Calculated properties

Si-I, substitutional gold dopant (Au_{Si}) by DD-RSH-CAM → zero-phonon energy for electron capture at a centre of charge +1 0.72 eV
α-cristobalite SiO2(101) with a surface NH2 density of 4.9 nm⁻², band of the N-H stretch of weakly hydrogen-bonded NH2 bonded to Hf and Si (one mode per cell) at the reacting site after the step N-H* + Hf(NEtMe)4 → N-Hf(NEtMe)3* + HNEtMe, 1.6 nm² per periodic cell by r2SCAN+rVV10 (remark: such values missed their lab check in r2SCAN+rVV10; one of several forms of this termination; the product may have lower forms) → harm. freq. 3314 cm⁻¹, harmonic wavenumber after deuteration (H → D) 2407 cm⁻¹
dissociation of SiOC(CF3)(CHC(CF3)(O))* into hfac* and Si* on Rh(211), hfac: hexafluoroacetylacetonate by optB88-vdW//rev-vdW-DF2 (remark: not checked against measurements) → ΔEr (each adsorbed species calculated separately) 0.35 eV
gas-phase oxidative addition Ru(cymene) + HI → RuH(cymene)I, cymene: p-cymene by ωB97X-D3(BJ) → q_Hirshfeld(Ru) in the product 0.27 e
gaseous As(tBu)⁺, doublet, rearranged, cation of: (tert-butyl)arsenic by ωB97X-D3(BJ) → q_Hirshfeld(As) 0.53 e, Hirshfeld spin population on the As atom 0.89
non-polar orthorhombic (Pbcn) Hf0.5Zr0.5O2 with Sc on 6.25% of the cation sites and compensating vacancies on 1.56% of the O sites, stress-free, one quasi-random Hf15Zr15Sc2O63 cell by r2SCAN+rVV10 → effective coordination number of oxygen 2.9, average bond distance of O to its bonded neighbors 2.085 Å
isolated O adatom on Ti(0001) by RPBE (remark: not checked against measurements) → adatom binding energy relative to the free atom (negative = bound) -8.437 eV
zinc-blende AlAs, nitrogen-on-arsenic substitution (N_{As}), neutral defects at 1e20 cm⁻³ by PBEsol (partly with r2SCAN force constants) + T-matrix and Boltzmann transport (remark: the same calculation in r2SCAN missed its lab check) → mean defect-induced phonon scattering rate at 0.5 THz 0.017 ns⁻¹, mean defect-induced phonon scattering rate at 1 THz 0.34 ns⁻¹, mean defect-induced phonon scattering rate at 1.5 THz 2.6 ns⁻¹, mean defect-induced phonon scattering rate at 2 THz 13 ns⁻¹, mean defect-induced phonon scattering rate at 3 THz 98 ns⁻¹, mean defect-induced phonon scattering rate at 4 THz 140 ns⁻¹
amorphous InGaZnO4 (cooled at 3 K/ps), In atom (bonded to 6 O at 2.15 to 2.34 Å), defect-free, quenched sample 4 by r2SCAN with semicore states (remark: such values missed their lab check, which had only other elements; a learned potential made the glass; the sign means little, as η is near 1) → ¹¹⁵In quadrupolar coupling constant C_Q 125 MHz
amorphous multicomponent oxide with In, Ga and Zn cations in a mole ratio of 1:1:2, O atom (bonded to 2 In and 1 Zn at 1.90 to 2.21 Å), quenched structure 1, no defects by r2SCAN with semicore states (remark: such values missed their lab check; a learned potential made the glass) → C_Q (e²qQ/h) of ¹⁷O 4.21 MHz
Ti substituting for Al at the metastable form of the Σ5 (310)[001] symmetric tilt grain boundary in θ-CuAl2, one solute atom per 0.91 nm² by r2SCAN meta-GGA (remark: not checked against measurements) → E_seg,min (from a substitutional site in bulk CuAl2, negative if bound) -0.79 eV
bare W(110), reaction Hf(NMe2)4 → C8H23HfN4* + H* (by C-H scission; Hf(NMe2)4 = tetrakis(dimethylamido)hafnium) at a full inhibitor layer of butylamine (bound by BuNH2 → C4H10N* + ½ H2; 6.1 per nm²), 1.48 nm² cell, gas at 10 Pa by transition-state theory on rev-vdW-DF2//r2SCAN+rVV10 (remark: not checked against measurements; from a constrained structure, not a true saddle; the inhibitors move aside, over an unknown barrier; with estimated vibrations) → activation energy of the reaction from the adsorbed state, from the local Arrhenius slope at 250 °C 7.08 eV, log k (base 10, k in s⁻¹) for the surface reaction from the adsorbed state at 250 °C -59.7, log10 of the reactive uptake coefficient at 250 °C -74.9
φ-AgIn2 (I4/mcm) by r2SCAN + spin-orbit coupling (remark: not checked against measurements) → ρ₀λ product along a (constant mean free path approximation) 9.63 ×10⁻¹⁶ Ω m², resistivity–mean free path product for transport along c, constant-λ approximation 9.79 ×10⁻¹⁶ Ω m², directionally averaged resistivity–mean free path product, constant-λ approximation 9.68 ×10⁻¹⁶ Ω m²
water-induced Si–C bond rupture in a low-κ organosilicate modeled as a SiF3-CH3 cluster in aqueous solution, no further explicit waters, etchant at 1 mol/L, direct path with no adduct by LC-ωPBE-D3(BJ)/SMD//B3LYP-D4 (remark: this method missed its lab check) → G(reactant complex) − G(separated reactants) at 25 °C 14.1 kJ mol⁻¹, Gibbs energy of the transition state relative to the separated reactants (Si-O forms, Si-C breaks and H transfer, 25 °C) 192.5 kJ/mol, Gibbs free energy change from the separated reactants to the product complex at 25 °C -54.6 kJ mol⁻¹
decomposition of adsorbed Al(CH3CH(CH2)CH3)(acac) to adsorbed Al(acac) and CH3CH(CH2)CH3 fragments on NiAl(110) with Al/Ni termination, acac: acetylacetonate by rev-vdW-DF2 (remark: this method puts whole depositions too far uphill) → ΔEr (each adsorbed species calculated separately) 0.68 eV
bixbyite In2O3 (Ia-3), interstitial zinc diffusion, path: the lowest for long-range travel, charge +2 by r2SCAN meta-GGA (remark: not checked against measurements) → Em(ΔV/V0 = -1.5%, hydrostatic strain) 0.527 eV, Em(ΔV/V0 = +1.5%, hydrostatic strain) 0.348 eV, Em at -2% biaxial (001) in-plane strain, most favourable orientation 0.525 eV, Em at +2% biaxial (001) in-plane strain, most favourable orientation 0.287 eV, Em under [110] uniaxial stress at -1% strain (most favourable orientation) 0.413 eV, Em under [110] uniaxial stress at +1% strain (most favourable orientation) 0.375 eV
gas-phase silylation reaction AlH(CH3)2 + Si2Cl6 → Al(SiCl3)(CH3)2 + SiHCl3 by ωB97X-D3(BJ) → internuclear separation of the reacting Al–H bond in the first reactant 1.59 Å, first-reactant Mayer bond order for the Al–H bond that undergoes reaction 0.94, net charge on the Al atom in reactant 1 by Hirshfeld partitioning 0.55 e, reacting Si–Si bond distance in reactant 2 2.31 Å, bond order (Mayer) of the second reactant's Si-Si bond involved in the reaction 0.90, Hirshfeld charge q(Si) at the reaction centre of the second reactant 0.24 e
gaseous MoFCl⁻, anion of: chlorofluoromolybdenum by ωB97M-V//ωB97X-D3(BJ) → ground-state multiplicity 6
bond-breaking step that turns adsorbed Al(C2H5)2F into adsorbed Al(C2H5)2 plus fluorine adatom on Al/Rh-terminated RhAl(110) by optB88-vdW//rev-vdW-DF2 (remark: the same calculation in rev-vdW-DF2 missed its lab check; the top lies below the separated reactants or products) → activation energy from the adsorbed reactant 0.77 eV, transition-state level on the energy profile, with the gas-phase reactant as zero -1.13 eV
gas-phase dissociation WCp2H → WCpH + Cp by ωB97M-V//ωB97X-D3(BJ) (remark: not checked against measurements) → bond cleavage energy at 0 K 5.41 eV
BeO (wurtzite), Mg content 8.33% of cation sites, no applied stress, one SQS realization with cell contents Be44Mg4O48 by DFT-LDA (remark: not checked against measurements) → piezoelectric coupling coefficient kt^2 2.5 %
the reaction CH2NH2* → CH2* + NH2* on N-terminated ε-TaN(10-11) by harmonic transition-state theory on optB88-vdW//rev-vdW-DF2 (remark: the same calculation in rev-vdW-DF2 missed its lab check on barriers) → log10 k_fwd (s⁻¹) at 200 °C 4.3, log10 k_fwd (s⁻¹) at 300 °C 5.9, log10 k_fwd (s⁻¹) at 400 °C 7.1, log₁₀(k_−1/s⁻¹), reverse step, per site with θ = 1 for each reacting adsorbate, T = 300 °C -7.5
wurtzite GaN, calcium-on-gallium substitution (Ca_{Ga}), minimum-energy configuration at every charge state by HSE06 hybrid DFT (remark: not checked against measurements) → lowest eigenvalue of the elastic dipole tensor in charge state -1, with the Fermi level at the VBM (positive for lattice expansion) 13.0 eV, middle of the three eigenvalues of the elastic dipole P, charge state q = -1, Fermi level pinned at the VBM, P > 0 for expansion 14.3 eV, maximum eigenvalue of the elastic dipole tensor Pij for q = -1 and EF = E_VBM (positive = expansive) 14.3 eV
wurtzite AlN, titanium-on-aluminum substitution (Ti_{Al}), μi = μi(pure element) for every species by r2SCAN with HSE06 band edges (remark: not checked against measurements) → formation energy with the Fermi level at midgap 0.43 eV, thermodynamically stable charge state at EF = E_VBM + Eg/2 1 e